DFT results

formula	symmetry	case	functional	remark	result
hexagonal In2GaAlS6	P-6m2	under 2 GPa	DFT-PBEsol	-	(V − V_0)/V_0 -2.218 %
rhombohedral GaAlAsSb	R3m	+1% uniaxial deformation along [0001]	DFT-PBEsol	without LO-TO splitting	ω_max(Γ) 322 cm⁻¹
rhombohedral Pb2ZrTiO6	R3m	+0.5% isotropic strain within the (0001) plane	DFT-PBE	-	directionally averaged hole effective mass (harmonic mean) 0.704 m_e; strain-induced change in total energy 0.577 meV per atom; mean in-plane stress (negative in compression) 1.322 GPa
W3GeSi5	Cm	-	DFT-PBE	-	formation energy from the elements -0.25 eV atom⁻¹